{"formula": "orthorhombic KTl₂AgH₄", "sg": "Imm2", "xc": "EV93", "photon energy at which the absorption coefficient reaches 10 μm⁻¹ [eV]": 2.471, "reflectance (589 nm) [%]": 26.93, "real part of the complex refractive index at 589 nm": 3.143, "589 nm extinction coefficient": 0.206, "real part of the complex refractive index at 193 nm": 1.272, "193 nm extinction coefficient": 1.225}
{"formula": "L12 Ni₃Si", "case": "Pt on the Si site (Pt_Si), 1 out of 8", "xc": "AM05", "remark": "doubtful: it includes the strain energy of another functional's geometry", "ΔE_sub [eV]": 2.81}
{"formula": "(0 1 0)-oriented monoclinic Rb₂HOCl surface", "sg": "P2₁/m", "case": "slab thickness = 8.8 Å", "xc": "sX-LDA", "E_vac − E_CBM [eV]": 1.64}
{"formula": "CoNiAg14", "sg": "Cmmm", "xc": "PBEsol", "density [g/cm3]": 10.63, "mean distance to the closest neighbouring atom [Å]": 2.779, "lattice parameter along the a axis [Å]": 5.679, "unit-cell edge length b [Å]": 15.76, "unit cell dimension c [Å]": 5.684, "average distance d_avg from Ni to the 12 nearest atoms [Å]": 2.785}
{"formula": "tetragonal LaZrGe", "sg": "P4/nmm", "case": "neutral Ge vacancy (V_Ge), 24-site supercell", "xc": "r2SCAN", "average outward movement of the atoms coordinating the defect site [Å]": 0.037, "displacement d_max of the most displaced host atom [Å]": 0.075}
{"formula": "tetragonal Ag₄Cu₃", "sg": "I4mm", "case": "neutral O at an interstitial site (Oᵢ), in the silver-rich limit, using a cell of 35 atoms", "xc": "PBEsol", "E_form [eV]": -0.25}
{"formula": "(1 0 1)-oriented tetragonal Sc₃Au₂Cu surface", "sg": "P4/mmm", "case": "slab thickness = 12.6 Å", "xc": "HSE12s", "remark": "doubtful: it includes the strain energy of another functional's geometry", "surface formation energy [J m⁻²]": 1.56}
{"formula": "orthorhombic K₂TlCl₃", "sg": "Immm", "xc": "HSE06", "lattice parameter along the a axis [Å]": 4.523, "unit-cell edge length b [Å]": 6.399, "unit cell dimension c [Å]": 13.61}
{"formula": "orthorhombic Y₄As₃Sb", "sg": "Cmmm", "xc": "LDA", "density of states within about 0.4 eV of the Fermi energy [states/eV per atom]": 0.141}
{"formula": "(1 0 0)-oriented monoclinic Ni₅O₈ surface", "sg": "C2/m", "case": "slab thickness = 4.5 Å", "xc": "PBEsol", "remark": "not the ground state", "ionization potential [eV]": 5.76}
{"formula": "tetragonal CaMgSn₆", "sg": "P4/mmm", "case": "Ta on the Ca site (Ta_Ca), 1 out of 4", "xc": "r²SCAN+SOC", "density of states within about 0.4 eV of the Fermi energy [states/eV per atom]": 0.431}
{"formula": "rhombohedral HfSn₂S₃Se₃", "sg": "R3", "xc": "r²SCAN+D3(BJ)", "volume [A^3/atom]": 24.8}
{"formula": "In2Al3P5", "sg": "C2", "xc": "PBEsol", "remark": "without LO-TO splitting", "highest optical phonon frequency at Γ [1/cm]": 436}
{"formula": "triclinic HfSn₃Se₈", "sg": "P1̄", "case": "Sb on the Se site (Sb_Se) (site 1 of 4), 1 out of 16", "xc": "HSE06+D3(BJ)", "theoretical highest occupied to lowest unoccupied eigenvalue gap [eV]": 0.000}
{"formula": "wurtzite AlN", "sg": "P6_3mc", "case": "bismuth substituting for aluminum, site fraction 1/36", "xc": "M06-SX", "theoretical largest energy gap near the Fermi level [eV]": 3.361, "theoretical highest occupied to lowest unoccupied eigenvalue gap [eV]": 3.361, "experimental value": "undoped AlN (P63mc): band gap = 6.1 eV (direct)"}
{"formula": "Sc6PtSe2", "sg": "P-62m", "case": "neutral Se interstitial, 27-atom cell", "xc": "HSE06", "density of states within about 0.4 eV of the Fermi energy [states/eV per atom]": 0.545}
{"formula": "GaInAs2", "sg": "Pmc21", "case": "(110) surface, 3.6 Å film", "xc": "HSE06", "theoretical electronic band gap [eV]": 2.31, "experimental value": "Ga0.5In0.5As (alloy, F-43m): band gap = 0.72 eV (polycrystal, 300 K, direct, n = 5e16 to 2.5e18 cm-3, photoconductivity)"}
{"formula": "(101̄0)-oriented rhombohedral CdSn₃Se₄ surface", "sg": "R3̄m", "case": "slab thickness = 6.0 Å", "xc": "PBEsol", "surface formation energy [J m⁻²]": 0.38}
{"formula": "hexagonal Ta₃CN₂", "sg": "P6̄m2", "xc": "HSE06", "density of states within about 0.4 eV of the Fermi energy [states/eV per atom]": 0.296}
{"formula": "Co3CuAu5In6", "sg": "Cm", "case": "close pair", "xc": "HISS", "remark": "doubtful: it includes the strain energy of another functional's geometry", "pair binding energy (negative = bound) [eV]": -0.660}
{"formula": "(1 0 0)-oriented tetragonal TiIr₂Ga surface", "sg": "I4/mmm", "case": "slab thickness = 8.1 Å", "xc": "optPBE-vdW", "remark": "doubtful: it includes the strain energy of another functional's geometry", "surface formation energy [J m⁻²]": 2.37}
{"formula": "rhombohedral Zn₂SeTe", "sg": "R3m", "case": "neutral Zn vacancy (V_Zn) (site 2 of 8), 48-site supercell", "xc": "HSE06", "remark": "doubtful: the k-mesh, or the interpolation on it, may be too coarse", "theoretical largest energy gap near the Fermi level [eV]": 1.423, "experimental value": "undoped ZnSe0.5Te0.5 (alloy, F-43m): band gap = 2.12 eV"}
{"formula": "cubic Co₃PtAl₄", "sg": "Im3̄m", "xc": "PET-OMat-S (machine-learned potential)", "volume [A^3/atom]": 12.5}
{"formula": "monoclinic Hf₂Ta₃Nb₃C₈", "sg": "C2/m", "case": "N on the C site (N_C) (next to 1 Hf, 2 Nb and 3 Ta), 6.25% N-doped", "xc": "PBEsol", "density of states within about 0.4 eV of the Fermi energy [states/eV per atom]": 0.307}